Calculated properties

r2SCAN, with independent particles run on Fe6Ga2B [P-62m] finished: film k at 365 nm = 2.68, film refractive index at 365 nm = 2.26
r2SCAN+rVV10 run on La2CuBi4 [P-4m2] finished: mass per unit volume = 9.44 g/cc, energy relative to competing phases = 7 meV/atom, E_coh per atom = 3.98 eV per atom, density of states at the Fermi level = 0.43 per eV per atom
linear response in r2SCAN run on TiGeSi [Cmcm] finished: electron-phonon coupling constant = 0.18
Meep, on r2SCAN run on Dy2Y2Ir3 [R-3m] finished: WGP extinction ratio at 365 nm = 23.7 dB, TM transmittance of the wire-grid polarizer at 365 nm = 66 %
r2SCAN with independent particles and HSE06's gap, where absorption reaches 1 per μm run on LiBiSi2O6 [C2/c] finished: photon energy at α = 1 × 10⁴ cm⁻¹ = 5.15 eV
HSE06 run on Hg2Cd3SeS4 [I-4m2] finished: calculated band-gap energy = 1.04 eV
r2SCAN run on Lu2ZrO5 [C2/m] finished: atomic volume = 13.2 Å3/atom
r2SCAN run on Zr5Sn2C3 [R-3m] finished: formation energy per atom = -0.92 eV per atom
HSE06 run on BaCd2O3 [Immm] finished: calculated smallest valence-to-conduction band separation at the same k-point = 2.28 eV, calculated energy gap including spin-orbit interaction = 1.58 eV, mass per unit volume = 7.09 g/cc, energy relative to competing phases = 17 meV/atom
r2SCAN run on WCoB [Pnma] finished: mass per unit volume = 13.92 g/cc, energy relative to competing phases = -16 meV/atom, E_coh per atom = 6.67 eV per atom, density of states at the Fermi level = 0.20 per eV per atom [experiment: density = 13.69 g/cm³]
G0W0 with spin-orbit coupling run on matlockite-type strontium bromide fluoride [P4/nmm] finished: calculated band-gap energy = 7.84 eV
r2SCAN+rVV10 run on HfSiTe3 [Pnma] finished: bulk modulus K = 21 GPa
r2SCAN run on MgSc2S3 [P-3m1] finished: atomic volume = 17.8 Å3/atom
r2SCAN+U run on LaCu3Cr4O12 [Im-3] finished: r2SCAN+U BTE 4ph share of heat-carrying phonon scattering at T = 300 K = 2.4 %
r2SCAN run on rock-salt LaS [Fm-3m] finished: mass per unit volume = 5.56 g/cc, E_coh per atom = 5.88 eV per atom, density of states at the Fermi level = 0.586 per eV per atom [experiment: density = 5.75 g/cm³ (293 K), cohesive energy = 281 kcal/mol (298 K)]
r2SCAN run on CaCd2 [Imma] finished: mass per unit volume = 5.61 g/cc, energy relative to competing phases = -40 meV/atom, density of states at the Fermi level = 0.56 per eV per atom